Simulation summary

compound; symmetry; case; functional; remark; E_surf [J/m^2]
Co5Ag3(100) surface; Imm2; 3.9 Å film; EAM (force field); -; 1.58
ScCoBN(100) surface; P4/nmm; 6.6 Å film; vdW-DF3-opt2; doubtful: it includes the strain energy of another functional's geometry; 2.69
AlHfNbO6(100) surface; P4_2nm; 9.3 Å film; PBEsol; -; 1.21
Al2BAs3(010) surface; Imm2; 11.4 Å film; PBEsol; -; 1.02
TiNbSi4(100) surface; C2/m; 6.8 Å film; HSE12s; doubtful: it includes the strain energy of another functional's geometry; 1.70
VMo4Si3(101) surface; I4/mcm; 10.7 Å film; r²SCAN+SOC; doubtful: it includes the strain energy of another functional's geometry; 2.55
Y3Pd2; P4/mbm; (100) surface, 7.7 Å film; HISS; doubtful: it includes the strain energy of another functional's geometry; 1.19
LaSeCl; Pnma; (100) surface, 18.8 Å film; r2SCAN; -; 0.72